DFT results

When Sn knocked out of GaAs at +2% strain is calculated with VASP (LDA), the critical electron energy for knock-on displacement is 422 keV, the FP formation energy is 5.31 eV, the barrier height for the return path is 0.415 eV and the defect-pair relaxation volume is 2.53 Å^3.
When SmNi4Sb (Cmmm) is calculated with GGA-PBEsol, the V/N is 15.0 Å³ per atom.
When ErLiS2 (R-3m) is calculated with r²SCAN, the volumetric mass density is 4.97 g cm⁻³ and the signed distance to the hull of all other phases (positive above) is -64 meV atom⁻¹.
When Ba2Ir (P-3m1) is calculated with GGA-PBE, the V/N is 44.6 Å³ per atom.
We ran r²SCAN on Ga2N3Ti4 (R-3m) and found that its V/N is 12.0 Å³ per atom.
When Cl2HgO2Pb2 (C2/m) is calculated with HSE, the calculated bandgap energy is 3.19 eV.
When BBaGaO4 (C2/c) is calculated with r²SCAN, the heat of formation is -2.68 eV/atom.
We ran r²SCAN+rVV10 on the B2Ru3Th(10-10) surface (P6/mmm) and found that its surface energy γ is 2.65 J/m2.
We ran r²SCAN+rVV10 on the Al2S2Se2Zn(0 0 1) surface (P-4m2) and found that its surface energy γ is 0.12 J/m2.
We ran B3LYP-D3(BJ) on HF/TFA (280 °C, 15000 Pa) (remark: the pressure is the additive's, beside 1,000 Pa of HF) and found that its ETS (additive-assisted, on oxide) is 0.26 eV.
When Mo5S13Ti2 (R3) is calculated with LDA, the calculated bandgap energy is 0.44 eV.
When Si: the Si(001) surface with 1 P and 1 H added, structure 4461b2 is calculated with our DFT code (PBEsol), the energy relative to the starting structure is -1.50 eV.
We ran r²SCAN on the Au11Na3Pb3Pt(0001) surface (P3m1) (different surface termination) and found that its surface energy γ is 0.77 J/m2.
When Br5InSTi (P2/m) (orbitals: Br In S Ti) is calculated with r²SCAN+rVV10, the S p contribution to the monolayer valence band maximum is 40 %, the monolayer VBM Ti(s) fraction is 0.0 %, the Ti d-projected weight of the highest occupied states in a free-standing layer is 8 %, the Br s-orbital character of the CBM in the freestanding monolayer is 0.0 %, the monolayer CBM Br(p) fraction is 8 % and the In s-orbital character of the CBM in the freestanding monolayer is 5 %.
We ran r²SCAN on OsPS (P21/c) and found that its heat of formation is -0.64 eV/atom.
When the (10-10) surface of Mg2HfNb6O11 (P-3m1) (another cut) is calculated with r²SCAN, the surface energy γ is 1.73 J/m2.